DFT results

Calculations on the reaction Sn(C2H5)2* + F* + C2H6(g) → Sn(C2H5)3* + HF(g) at a top Sn atom (originally bonded to 6 F) on SnF$_{4}$(001) facet (1.65 nm² supercell) with HSE06-D3(BJ)//r2SCAN+rVV10 (remark: not checked against measurements; a state may be metastable) yield a reaction energy of ligand uptake of 1.73 eV.
Calculations on the reaction Ni* + Cl* + Hacnac(g) → Ni(acnac)* + HCl(g) (acnac = 4-iminopent-2-en-2-olate) at a top Ni atom (originally bonded to 5 Cl) on NiCl$_{2}$(10$\bar{1}$4) facet (1.44 nm² supercell) with RPBE//r2SCAN+rVV10 (remark: not checked against measurements) yield a reaction energy of ligand uptake of 0.85 eV.